DFT results

## Ba3 H4 N4 Sr1 (space group Imm2, No. 44)
r2SCAN results
D$_{calc}$: 4.438 g/cc
average nearest-neighbor distance: 1.531 Å
lattice parameter along the a axis: 5.519 Å
b lattice parameter: 11.62 Å
length of lattice vector c: 6.533 Å
average nearest-neighbor distance around Sr (CN = 10): 2.845 Å

## Mg7 S2 Se3 Te2 (space group R3m, No. 160), +1% (0001) biaxial strain
r2SCAN results
strain energy E$_s$: 1.470 meV atom⁻¹
average in-plane stress (tensile positive): 0.858 GPa

## Ge4 S1 Se1 Te2 (space group R3m, No. 160)
r2SCAN results
remark: without LO-TO splitting
highest-frequency Γ mode without LO–TO splitting: 239 cm-1

## CoGaAl2 (space group Cmcm)
PBEsol results
θ$_D$ from the mean sound velocity: 444.7 K